compound	symmetry	system	theory	remark	defect formation enthalpy ΔH_f [eV]
Ba3SrMg8 intermetallic	P3m1, #156	neutral Sr antisite on the Ba site (next to 3 Ba, 12 Mg and 1 Sr), 36-atom cell, chemical potentials of the pure elements	PET-OMat-S (machine-learned potential)	-	0.0
calcium iridium gallium silicide (Ca2Ir2GaSi)	P4mm, #99	neutral H interstitial, 24-atom cell, chemical potentials of the pure elements	GGA-PBEsol	-	-0.4
Sc4AuSeS2	P2/m, #10	neutral vacant Sc site (next to 1 Au, 3 S and 2 Se), 32-atom cell, chemical potentials of the pure elements	GGA-PBEsol	-	1.8
RuCu3Al8 intermetallic	C222, #21	neutral vacant Al site (next to 11 Al and 4 Cu), 36-atom cell, chemical potentials of the pure elements	r²SCAN	-	1.0
potassium lead phosphide (KPbP)	P63mc, #186	neutral vacant Pb site, 24-atom cell, chemical potentials of the pure elements	BLYP	doubtful: it includes the strain energy of another functional's geometry	2.1
AgCu7	P2/m	neutral Ag vacancy, 32-atom cell, Cu-rich	r2SCAN+D4	-	1.1
La3Pt4Zn4 intermetallic	C2/m, #12	neutral vacant La site (12-fold site), 33-atom cell, chemical potentials of the pure elements	r²SCAN	-	3.3
Sr4GeTeI2	P2/m, #10	neutral I antisite on the Te site, 32-atom cell, chemical potentials of the pure elements	HSE	doubtful: it includes the strain energy of another functional's geometry	1.3
lanthanum cobalt carbide (LaCoC)	P42/mmc, #131	neutral C antisite on the Co site, 24-atom cell, chemical potentials of the pure elements	GGA-PBEsol	-	1.2
tungsten molybdenum nitride (W2MoN3)	C2, #5	neutral W antisite on the Mo site, 36-atom cell, chemical potentials of the pure elements	r²SCAN	-	0.6
Ta2Pd9Zn	P4/mmm	neutral Pd-on-Ta antisite, 24-atom cell, from the pure elements	r2SCAN+SOC	doubtful: it includes the strain energy of another functional's geometry	1.7
indium gallium aluminum arsenide (InGaAlAs3)	C2, #5	neutral vacant Al site (site 2 of 2), 36-atom cell, chemical potentials of the pure elements	MACE-MPA-0 (machine-learned potential)	-	2.5
cesium tin bromide (CsSn2Br5)	Fmmm, #69	neutral Br self-interstitial, 32-atom cell, chemical potentials of the pure elements	HSE	doubtful: it includes the strain energy of another functional's geometry	1.3
double perovskite Ca2FeSbO6	-	neutral vacant Fe site, 40-atom cell, chemical potentials of the pure elements	r2SCAN+rVV10	not the ground state; doubtful: it includes the strain energy of another functional's geometry	7.2
CsGaSe2	C2/c	neutral Ga vacancy, 32-atom cell, from the pure elements	PET-OMat-S (machine-learned potential)	-	3.1
rubidium vanadium nitride (RbVN2)	Fd-3m, #227	neutral vacant vanadium site, 32-atom cell, chemical potentials of the pure elements	r²SCAN	-	12.1